Computed values

amorphous SiO2 with 4.1 OH per nm², reaction Mo(CO)6 → Mo(CO)5* + CO at a full inhibitor layer of (dimethylamino)trimethylsilane (bound by SiMe3(NMe2) + H* → SiC3H9* + C2H7N; 2.8 per nm²), less one molecule per cell,, 1.45 nm² cell, gas at 10 Pa by transition-state theory on r2SCAN+rVV10 (remark: not checked against measurements; one patch of a glass that a learned potential made; the slab has a lower form; with estimated vibrations) -> Arrhenius activation energy for reaction from the adsorbed state (250 °C) 1.39 eV, log10 of the prefactor of the reaction from the adsorbed state in s⁻¹ at 250 °C 12.8, log10(k/s⁻¹) from the adsorbed state at 250 °C -0.6, log10 of the backward rate constant (s⁻¹) at 250 °C 9.6, E_a,des of the gaseous product at 250 °C (Arrhenius) 0.09 eV, log₁₀ of the Arrhenius prefactor for desorption of the gaseous reaction product, in s⁻¹, at 250 °C 13.5